DFT results

Within PBEsol on HSE06 bands + spin-orbit coupling, TiSi3C4 (P3m1) (+0.8% uniaxial strain along [1-100]) is found to have an isotropically averaged hole mobility (T = 300 K) of 131.1 cm2/V·s, a μh along the stress axis at 300 K of 85.11 cm2/V·s and an average hole mobility perpendicular to the stress at 300 K of 154.1 cm2/V·s.

Within PBEsol on HSE06 bands + spin-orbit coupling, C₂SiTi (R3m, #160) is found to have an isotropically averaged hole mobility (T = 300 K) of 49.89 cm2/V·s, a hole mobility in the ab plane at 300 K of 35.11 cm2/V·s, a μh along c at 300 K of 79.44 cm2/V·s, a μh along the stress axis at 300 K of 79.44 cm2/V·s and an average hole mobility perpendicular to the stress at 300 K of 35.11 cm2/V·s.

GaNbPt (F4̄3m, #216) ([001] axis strained uniaxially by +2%) was studied in PBEsol on HSE06 bands + spin-orbit coupling, where its isotropically averaged hole mobility (T = 300 K) equals 1412 cm2/V·s, its μh along the stress axis at 300 K equals 778.7 cm2/V·s and its average hole mobility perpendicular to the stress at 300 K equals 1729 cm2/V·s.

ordered Sn₀.₂₅Si₀.₇₅ (R3m, #160) (-1.6% isotropic strain within the (0001) plane) was studied in PBEsol on HSE06 bands + spin-orbit coupling (remark: doubtful: the k-mesh, or the interpolation on it, may be too coarse), where its isotropically averaged hole mobility (T = 300 K) equals 3115 cm2/V·s, its 300 K average hole mobility in the plane of the applied strain equals 4262 cm2/V·s and its μp normal to the strained plane at 300 K equals 819.6 cm2/V·s.

NNb (I4₁md, #109) (-1.2% isotropic strain within the (001) plane) was studied in PBEsol on HSE06 bands + spin-orbit coupling, where its isotropically averaged hole mobility (T = 300 K) equals 3417 cm2/V·s, its 300 K average hole mobility in the plane of the applied strain equals 4176 cm2/V·s and its μp normal to the strained plane at 300 K equals 1899 cm2/V·s.

ordered Ge₀.₂₅Si₀.₇₅ (P6̄m2, #187) (-1% isotropic strain within the (0001) plane) was studied in PBEsol on HSE06 bands + spin-orbit coupling (remark: doubtful), where its isotropically averaged hole mobility (T = 300 K) equals 3595 cm2/V·s and its 300 K average hole mobility in the plane of the applied strain equals 4660 cm2/V·s.

B₃NP₂ (Imm2, #44) was studied in PBEsol on HSE06 bands + spin-orbit coupling (remark: doubtful), where its isotropically averaged hole mobility (T = 300 K) equals 722.1 cm2/V·s and its average hole mobility perpendicular to the stress at 300 K equals 982.8 cm2/V·s.

Within PBEsol on HSE06 bands + spin-orbit coupling, half-Heusler GePtTi is found to have an isotropically averaged hole mobility (T = 300 K) of 86.33 cm2/V·s, a μh along the stress axis at 300 K of 86.33 cm2/V·s and an average hole mobility perpendicular to the stress at 300 K of 86.33 cm2/V·s.

Within PBEsol on HSE06 bands + spin-orbit coupling, Al₂GeMgN₄ (I4̄2m, #121) (remark: doubtful) is found to have an isotropically averaged hole mobility (T = 300 K) of 16.42 cm2/V·s, a hole mobility in the ab plane at 300 K of 16.32 cm2/V·s, a μh along c at 300 K of 16.63 cm2/V·s, a 300 K average hole mobility in the plane of the applied strain of 16.47 cm2/V·s and a μp normal to the strained plane at 300 K of 16.32 cm2/V·s.

PtS₄Sn (P3̄m1, #164) (at a pressure of 1 GPa) was studied in PBEsol on HSE06 bands + spin-orbit coupling (remark: doubtful), where its isotropically averaged hole mobility (T = 300 K) equals 21.11 cm2/V·s, its hole mobility in the ab plane at 300 K equals 15.71 cm2/V·s and its μh along c at 300 K equals 31.89 cm2/V·s.

Within PBEsol on HSE06 bands + spin-orbit coupling, B2NP (Pmc21) (remark: doubtful) is found to have an isotropically averaged hole mobility (T = 300 K) of 887.0 cm2/V·s.

Within PBEsol on HSE06 bands + spin-orbit coupling, Sc3AlN4 (R-3m) (remark: doubtful) is found to have an isotropically averaged hole mobility (T = 300 K) of 441.2 cm2/V·s and a hole mobility in the ab plane at 300 K of 317.0 cm2/V·s.

Within PBEsol on HSE06 bands + spin-orbit coupling, ordered Si₀.₅Sn₀.₅ (Imm2, #44) (at a pressure of 2 GPa) is found to have an isotropically averaged hole mobility (T = 300 K) of 2766 cm2/V·s.

In₂N₄ScY (I4̄m2, #119) was studied in PBEsol on HSE06 bands + spin-orbit coupling (remark: doubtful), where its isotropically averaged hole mobility (T = 300 K) equals 49.68 cm2/V·s, its hole mobility in the ab plane at 300 K equals 67.15 cm2/V·s and its 300 K average hole mobility in the plane of the applied strain equals 67.15 cm2/V·s.